With PBEsol, we obtain for ZrW₂ (space group P6₃/mmc) an E_form of -0.11 eV atom⁻¹. Calculations on Ba2YO3F (space group P4/nmm) with LDA (remark: doubtful: it includes the strain energy of another functional's geometry) yield an E_form of -3.48 eV atom⁻¹. With PET-OMat-S (machine-learned potential), we obtain for Cd₂Zn₃S₂Te₃ (space group R3m) an E_form of -0.51 eV atom⁻¹. Calculations on CdMn₂Br₆ (space group C2/m) with TM (remark: doubtful: it includes the strain energy of another functional's geometry) yield an E_form of -1.03 eV atom⁻¹. Calculations on Co₆PdPtNi (space group Cm) with PBEsol yield an E_form of 0.01 eV atom⁻¹. Calculations on Rb₆TeSe₅ (space group P31m) with r2SCAN yield an E_form of -1.09 eV atom⁻¹. Calculations on GaSi₂P (space group I4̄2d) with HSE06 yield an E_form of -0.05 eV atom⁻¹. Calculations on TiTaIn₂ (space group P4/mmm) with HSE06 (remark: doubtful: it includes the strain energy of another functional's geometry) yield an E_form of -0.05 eV atom⁻¹. With HSE06, we obtain for Ti₇Mn₂ (space group C2/m) (remark: doubtful: it includes the strain energy of another functional's geometry) an E_form of 0.18 eV atom⁻¹. Calculations on PtSnSe (space group Pca2₁) with LDA (remark: doubtful: it includes the strain energy of another functional's geometry) yield an E_form of -0.56 eV atom⁻¹. Calculations on CaLaPtSi (space group Pm) with HSE06 yield an E_form of -0.92 eV atom⁻¹. With PBEsol, we obtain for Nb8Sn (space group I4/mmm) an E_form of -0.05 eV atom⁻¹. Calculations on Zr₃S₃Se₂Te (space group Cm) with rev-vdW-DF2 yield an E_form of -1.46 eV atom⁻¹. With r2SCAN+D3(BJ), we obtain for Bi₆Se₄S₂Te₃ (space group Cm) an E_form of -0.39 eV atom⁻¹. With PET-OMat-S (machine-learned potential), we obtain for Mg₂Ni₁₀As₃P (space group C2) an E_form of -0.31 eV atom⁻¹. Calculations on HfW₃N₂ (space group P4mm) with PET-OMat-S (machine-learned potential) yield an E_form of -0.57 eV atom⁻¹. Calculations on Pd₂PtB₂ (space group C2) with r2SCAN+rVV10 (remark: doubtful: it includes the strain energy of another functional's geometry) yield an E_form of -0.20 eV atom⁻¹. With SCAN+rVV10, we obtain for Hf₂TiGe₂ (space group P4/mbm) an E_form of -0.78 eV atom⁻¹. With PET-OMat-S (machine-learned potential), we obtain for TaWCo₄ (space group P6₃mc) an E_form of -0.10 eV atom⁻¹. With r2SCAN, we obtain for ScZrNi4Al2 (space group P-6m2) an E_form of -0.62 eV atom⁻¹. With r2SCAN+D3(BJ), we obtain for Br₂ICl (space group C2/m) an E_form of -0.32 eV atom⁻¹. With MACE-MPA-0 (machine-learned potential), we obtain for RuSbAs (space group P2₁/c) an E_form of -0.30 eV atom⁻¹. With r2SCAN-L, we obtain for IrSn₂ (space group Fm3̄m) (remark: doubtful: it includes the strain energy of another functional's geometry) an E_form of -0.27 eV atom⁻¹. With OFR2, we obtain for Ba₂Ag₆In (space group P3̄m1) an E_form of -0.20 eV atom⁻¹.